formula; symmetry; case; functional; mean distance to the nearest neighbour [Å]; distance between the film's outermost nuclei [Å]; shortest distance between two atoms [Å]
Co2Sb; P4/nmm; (100)-oriented surface, thickness t = 9.3 Å; PBEsol; 2.442; 7.590; 2.344